{"formula": "Rh2CuGe", "sg": "Fm-3m", "case": "(111) surface, ending in Cu over Rh", "xc": "r²SCAN", "vacuum work function [eV]": 4.45}
{"formula": "Ti3N(11-23)", "sg": "R-3c", "case": "terminated by N over 2 Ti", "xc": "r²SCAN", "vacuum work function [eV]": 3.97}
{"formula": "SbS", "sg": "P-3m1", "case": "(0001) surface, ending in S over Sb, S, Sb, S and Sb", "xc": "r2SCAN+rVV10", "vacuum work function [eV]": 5.11}
{"formula": "Li23Sr6(111)", "sg": "Fm-3m", "case": "terminated by 3 Sr over 3 Li", "xc": "r²SCAN", "vacuum work function [eV]": 2.66}
{"formula": "Sr3ZnRhO6(11-20)", "sg": "R-3c", "case": "terminated by 2 Sr over 2 O", "xc": "r²SCAN", "vacuum work function [eV]": 2.55}
{"formula": "La2IrIn8(100)", "sg": "P4/mmm", "case": "terminated by 5 In over La2IrIn3", "xc": "r²SCAN", "vacuum work function [eV]": 4.20}
{"formula": "YZn12(110)", "sg": "I4/mmm", "case": "terminated by a half-occupied layer of Zn over 2 Zn and 2 Zn", "xc": "r²SCAN", "vacuum work function [eV]": 4.49}
{"formula": "FeIr3(101)", "sg": "I4/mmm", "case": "terminated by Fe over Ir", "xc": "r²SCAN", "vacuum work function [eV]": 4.20}
{"formula": "Y6Pt13Ga4(211)", "sg": "Im-3m", "case": "terminated by a half-occupied layer of Ga over Y", "xc": "r²SCAN", "vacuum work function [eV]": 3.40}
{"formula": "SrPd2Al9", "sg": "I41/amd", "case": "(101) surface, ending in 2 Al over Pd", "xc": "r²SCAN", "vacuum work function [eV]": 4.19}
{"formula": "Ni2GeSi", "sg": "Pmc21", "case": "(010) surface, ending in Ge over Ni", "xc": "r²SCAN", "vacuum work function [eV]": 4.57}
{"formula": "Cr3Si-type Nb3Sb(110)", "case": "terminated by Sb over Nb", "xc": "r²SCAN", "vacuum work function [eV]": 4.41}
{"formula": "Sr4Ti4O11(100)", "sg": "Amm2", "case": "terminated by Sr2O over O", "xc": "r²SCAN", "vacuum work function [eV]": 2.60}
{"formula": "Sc2Ir5SiB2(311)", "sg": "P4/mbm", "case": "terminated by 2 Ir over B", "xc": "r²SCAN", "vacuum work function [eV]": 4.61}
{"formula": "SrZn11", "sg": "I41/amd", "case": "(110) surface, ending in SrZn over 2 Zn", "xc": "r²SCAN", "vacuum work function [eV]": 3.30}
{"formula": "Pu2C3-type lanthanum sesquicarbide(100)", "case": "terminated by a half-occupied layer of C over La2C", "xc": "r²SCAN", "vacuum work function [eV]": 2.41}